At the GGA-PBEsol level, W4TaZrTi2Si4 in #38 (remark: without LO-TO splitting) shows an ω_max(Γ) of 462 1/cm.

At the GGA-PBEsol level, NpF4 in #141 (remark: without LO-TO splitting) shows an ω_max(Γ) of 463 1/cm.